Simulation summary

PBE+D3(BJ) run on 2H-tantalum(IV) sulfide, under an applied pressure of 6 GPa finished: density of states within about 0.2 eV of the Fermi level = 0.747 states/eV per atom
RPBE run on TiAgAl₂ in Fm-3m finished: density of states within about 0.2 eV of the Fermi level = 0.824 states/eV per atom, mean Fermi velocity = 2.862 10⁵ m/s, spin polarisation near the Fermi level = 44.75 %, largest spin moment on one atom = 0.792 μB